Computed values

Task: estimate the r²SCAN on r²SCAN+rVV10 geometries result for a freestanding (001)-oriented HfO$_{2}$ thin film 2 cation layers thick, cut from the ferroelectric orthorhombic Pca2_1 phase (polar axis [001], (1×2) surface cell of 52 Å², 1 O²⁻ per cell transferred from the P− to the P+ surface, signs refer to the as-cut polarization) (remark: not checked against measurements; the film left that phase as it relaxed, and what it became depends on the search; rough, as the bare film leaves this phase).
Answer: ΔE per added surface charge pair vs. the bare slab (ΔE < 0 is favorable) -0.065 eV

Task: estimate the r²SCAN+rVV10 result for a freestanding (011)-oriented ZrO$_{2}$ thin film 8 cation layers thick, cut from the ferroelectric orthorhombic Pca2_1 phase (c as polar axis, N and F replacing O on the (+) and (−) surfaces respectively, 1 each per 38 Å² cell) (remark: not checked against measurements; rough, as the bare film leaves this phase).
Answer: energy change from the bare film (per pair of charges put on the faces, taking up HF and NH3 and giving off H2O, negative if favorable) 1.824 eV